Computed values

vdW-DF2 gives La substituting for Lu in LuPo (space group Fm-3m) (1 in 16) a density of states within about 0.4 eV of the Fermi level of 0.778 states/eV per atom.
DFT-PBEsol gives a neutral In vacancy (8-fold site) in Mg2RhIn3 (space group Pmma) (24-atom cell) a density of states within about 0.4 eV of the Fermi level of 0.426 states/eV per atom.
DFT-PBEsol predicts that a neutral Fe vacancy defect (next to 11 Fe and 3 Ge) in Fe5Ge (space group P-3m1) (36 atoms per supercell) has a density of states within about 0.4 eV of the Fermi level of 0.871 states/eV per atom, a spin polarisation near the Fermi level of -7.09 %, a net spin moment of the cell of 57.52 μB and a largest spin moment on one atom of 2.493 μB.
optB88-vdW predicts that Si incorporated on the Ga sublattice (site 2 of 3) in Ca2PtPd3Ga4 (space group C222) (substituted fraction x = 1/12) has a density of states within about 0.4 eV of the Fermi level of 0.449 states/eV per atom.
GFN1-xTB (tight binding) predicts that Zr incorporated on the Nb sublattice in 2H-NbSe2 (space group P63/mmc) (substituted fraction x = 1/8) (remark: doubtful: it relaxed to a cell whose proportions differ from the given one's by over 8%) has a density of states within about 0.4 eV of the Fermi level of 1.030 states/eV per atom.
r2SCAN+rVV10 predicts that Si incorporated on the Al sublattice (next to 4 Al and 8 Ta) in Ta5Al3 (space group Cmmm) (substituted fraction x = 1/12) has a density of states within about 0.4 eV of the Fermi level of 0.516 states/eV per atom.
DFT (LDA) gives Al substituting for B in Sc2Rh5B2Si (space group P4/mbm) (1 in 8) a density of states within about 0.4 eV of the Fermi level of 0.290 states/eV per atom.
DFT (LDA) gives Pt2Sn3 (space group P63/mmc) a density of states within about 0.4 eV of the Fermi level of 0.345 states/eV per atom.